Calculated properties

1. 180° polarization domain wall on the (100) plane of orthorhombic ZrO2 (space group No. 29, Pca2_1), tetragonal distortion pattern preserved, polar layers offset by half a unit cell, strain perpendicular to the polar axis of 0% along a and -1.5% along b: r2SCAN+rVV10 mean bond length of Zr (inside a domain) 2.154 Å, mean bond length of Zr (at the wall) 2.163 Å
2. perovskite-type SrTiO3/BaZrO3 superlattice with (111) interfaces, 3 and 1 cation planes in turn, stress-free, space group R3: r2SCAN+rVV10 (remark: not checked against measurements) mean bond length of Zr 2.073 Å, shortest bond of Zr 2.059 Å, effective coordination number of Zr 6, largest displacement of Zr from its ideal site 0.04 Å, largest displacement of O from its ideal site 0.20 Å
3. 180° polarization domain wall on the (010) plane of orthorhombic Hf0.5Zr0.5O2 (space group No. 29, Pca2_1), with the tetragonal pattern reversed and the polar layers shifted by half a cell, cations ordered in planes that alternate along a: r2SCAN+rVV10 mean bond length of Zr (inside a domain) 2.159 Å, mean bond length of Hf (inside a domain) 2.144 Å, mean bond length of Hf (at the wall) 2.145 Å, mean bond length of Zr (at the wall) 2.160 Å, mean bond length of Hf (at the moving wall's transition state) 2.157 Å, mean bond length of Zr (at the moving wall's transition state) 2.177 Å
4. 180° polarization domain wall on the (010) plane of orthorhombic Hf0.75Zr0.25O2 (space group No. 29, Pca2_1), with the tetragonal pattern kept and the polar layers in register, cations ordered with one Zr in each 12-atom cell: r2SCAN+rVV10 mean bond length of Zr (inside a domain) 2.159 Å, mean bond length of Hf (inside a domain) 2.144 Å, mean bond length of Zr (at the wall) 2.181 Å, mean bond length of Hf (at the wall) 2.159 Å, mean bond length of Hf (at the moving wall's transition state) 2.211 Å, mean bond length of Zr (at the moving wall's transition state) 2.238 Å
5. 180° polarization domain wall on the (010) plane of orthorhombic Zr0.929Ce0.071O2 (space group No. 29, Pca2_1), tetragonal mode changing sign across the wall, no offset between polar layers, locally Pbca, one random occupation of a 168-site cell: r2SCAN+rVV10 mean bond length of Zr (inside a domain) 2.164 Å, mean bond length of Ce (inside a domain) 2.283 Å, mean bond length of Zr (at the wall) 2.161 Å